{"compound": "La2AgSi", "space_group": "Fm-3m", "method": "HSE", "remark": "doubtful: differences from other cells or methods may come from unequal k-meshes, smearings or other settings", "VRH shear modulus G [GPa]": 25.95, "aggregate Young's modulus Y (VRH) [GPa]": 68.22, "elastic stiffness coefficient c11 [GPa]": 90.35, "elastic stiffness coefficient c12 [GPa]": 46.83, "elastic stiffness coefficient c44 [GPa]": 29.19}
{"compound": "InCrGaF6", "space_group": "C2, No. 5", "method": "r²SCAN", "VRH shear modulus G [GPa]": 11.30, "aggregate Young's modulus Y (VRH) [GPa]": 30.37, "maximum atom-resolved spin moment [μ_B]": 3.321, "ν_H": 0.344, "longitudinal wave speed c_L in a polycrystal [km s⁻¹]": 3.490, "S-wave velocity of the polycrystalline material [km s⁻¹]": 1.702}